Within scalar-relativistic CCSD(T), the N + Ni system (two neutral atoms in free space) (collision: head-on, energy: CM frame, electronic state: lowest found) (remark: not checked against measurements) is found to have a turning-point distance for a collision energy of 1000 eV of 0.3646 Å and a turning-point distance for a collision energy of 3000 eV of 0.226 Å. Within scalar-relativistic r2SCAN, the C + Mn system (two neutral atoms in free space) (collision: head-on, energy: CM frame, electronic state: lowest found) (remark: not checked against measurements) is found to have a turning-point distance for a collision energy of 1 eV of 1.207 Å, a turning-point distance for a collision energy of 3 eV of 1.156 Å, a turning-point distance for a collision energy of 10 eV of 1.043 Å, a turning-point distance for a collision energy of 30 eV of 0.889 Å, a turning-point distance for a collision energy of 100 eV of 0.698 Å and a turning-point distance for a collision energy of 300 eV of 0.520 Å. Within scalar-relativistic ωB97M-V, the Cr + Pt system (two neutral atoms in free space) (collision: head-on, energy: CM frame, electronic state: lowest found) (remark: not checked against measurements; lacks spin-orbit coupling, which matters here) is found to have a turning-point distance for a collision energy of 1 eV of 1.781 Å, a turning-point distance for a collision energy of 3 eV of 1.691 Å, a turning-point distance for a collision energy of 10 eV of 1.522 Å, a turning-point distance for a collision energy of 30 eV of 1.315 Å and a turning-point distance for a collision energy of 100 eV of 1.074 Å. the Sb + Ta system (two neutral atoms in free space) (collision: head-on, energy: CM frame, electronic state: lowest found) was studied in scalar-relativistic MP2 (remark: not checked against measurements; lacks spin-orbit coupling, which matters here), where its turning-point distance for a collision energy of 1 eV equals 1.973 Å, its turning-point distance for a collision energy of 3 eV equals 1.906 Å, its turning-point distance for a collision energy of 10 eV equals 1.754 Å, its turning-point distance for a collision energy of 30 eV equals 1.532 Å and its turning-point distance for a collision energy of 100 eV equals 1.247 Å.